Simulation summary

1. CdAu3 (Pm-3m): AM05 lowest zone-centre optic mode frequency (negative when imaginary) 76.11 1/cm
2. Al2CoRh (Fm-3m): PBEsol lowest zone-centre optic mode frequency (negative when imaginary) 217.4 1/cm
3. MoWO2S2 (P-6m2): PBE+D3(BJ) lowest zone-centre optic mode frequency (negative when imaginary) 24.63 1/cm
4. marcasite-type ruthenium diantimonide, -1.2% biaxial strain in the (001) plane: PBE lowest zone-centre optic mode frequency (negative when imaginary) 87.52 1/cm